First-principles data

Formula; Symmetry; Case; Theory; Remark; Highest zone-center phonon [cm⁻¹]
ordered In0.5Ga0.5AlO3; R3; -; MACE-MPA-0 (machine-learned potential); without LO-TO splitting; 670
ordered InP0.5As0.5; P-4m2; at 1 GPa; GGA-PBEsol; without LO-TO splitting; 301